## α-BeH2 in Ibam, #72
r²SCAN results
⟨q_Bader⟩(Be): 1.66 e
⟨q_Bader⟩(H): -0.83 e

## LaIr2Al9 in I4_1/amd, #141
r²SCAN results
⟨q_Bader⟩(La): 1.34 e
⟨q_Bader⟩(Ir): -5.34 e
⟨q_Bader⟩(Al): 1.04 e

## Sc2ZnSe in Cmcm
r²SCAN results
⟨q_Bader⟩(Sc): 1.53 e
⟨q_Bader⟩(Zn): -1.52 e
⟨q_Bader⟩(Se): -1.53 e

## N2S3O5 in P2_1/c, #14
r2SCAN+rVV10 results
⟨q_Bader⟩(N): -1.54 e
⟨q_Bader⟩(S): 3.21 e
⟨q_Bader⟩(O): -1.31 e

## LiCoS4 in P2_1/c, #14
r²SCAN results
⟨q_Bader⟩(Li): 0.88 e
⟨q_Bader⟩(Co): 0.78 e
⟨q_Bader⟩(S): -0.42 e

## Pd4Ag3Au2 in C2/m, #12
r²SCAN results
⟨q_Bader⟩(Pd): -0.06 e
⟨q_Bader⟩(Ag): 0.19 e
⟨q_Bader⟩(Au): -0.17 e

## Zr3RuCu in Cmcm
r²SCAN results
⟨q_Bader⟩(Zr): 1.04 e
⟨q_Bader⟩(Ru): -1.98 e
⟨q_Bader⟩(Cu): -0.97 e

## C30H14F10 in P-1, #2
r2SCAN+rVV10 results
⟨q_Bader⟩(C): 0.20 e
⟨q_Bader⟩(H): 0.06 e
⟨q_Bader⟩(F): -0.67 e

## Mg4PdAg2Au in R-3m
r²SCAN results
⟨q_Bader⟩(Mg): 1.58 e
⟨q_Bader⟩(Pd): -1.85 e
⟨q_Bader⟩(Ag): -1.21 e
⟨q_Bader⟩(Au): -2.05 e

## Cs2Mo3O9(TeO3) in P6_3, #173
r²SCAN results
⟨q_Bader⟩(Cs): 0.92 e
⟨q_Bader⟩(Mo): 2.83 e
⟨q_Bader⟩(Te): 2.41 e
⟨q_Bader⟩(O): -1.06 e

## YCoRh2B in P4/mmm, #123
r²SCAN results
⟨q_Bader⟩(Y): 1.72 e
⟨q_Bader⟩(Co): -0.06 e
⟨q_Bader⟩(Rh): -0.71 e
⟨q_Bader⟩(B): -0.24 e

## La2Ni4ZnAs3 in P-4m2
r²SCAN results
⟨q_Bader⟩(La): 1.54 e
⟨q_Bader⟩(Ni): -0.22 e
⟨q_Bader⟩(Zn): 0.06 e
⟨q_Bader⟩(As): -0.76 e